## α-cristobalite SiO2(101) with an F coverage of 4.9 nm⁻², ligand transfer F* + SiCl4 → Cl* + SiFCl3, which hands Cl to a top Si atom (originally bonded to 3 O and 1 F), A = 1.63 nm² per surface cell
transition-state theory on ωB97M-V//r²SCAN+rVV10 results
remark: r2SCAN+rVV10 missed its lab check on barriers
log10 of the rate per vacant site in s⁻¹ for barrier crossing from the gas phase, 1 Torr and 150 °C: -20.6
log10 of the rate per vacant site in s⁻¹ for barrier crossing from the gas phase, 1 Torr and 250 °C: -16.5
log10 of the rate per vacant site in s⁻¹ for barrier crossing from the gas phase, 1 Torr and 350 °C: -13.7
log10 of the surface reaction rate constant in s⁻¹ at 150 °C, from the adsorbed state: -13.7
log10 of the surface reaction rate constant in s⁻¹ at 250 °C, from the adsorbed state: -8.9
log10 of the surface reaction rate constant in s⁻¹ at 350 °C, from the adsorbed state: -5.6